Calculated properties

Compound; Space group; Functional; Remark; E_mix (ref. BeAlSiN3 and BeAlSiP3, both Cc) [meV/atom]
AlBeSiPN2; Cc; r2SCAN+D3(BJ); doubtful: it includes the strain energy of another functional's geometry; 216.6
Al2Be2Si2P3N3; P1; PBEsol+D3(BJ); doubtful: it includes the strain energy of another functional's geometry; 221.9
Al2Be2Si2P5N; P1; r2SCAN+D3(BJ); doubtful: it includes the strain energy of another functional's geometry; 154.3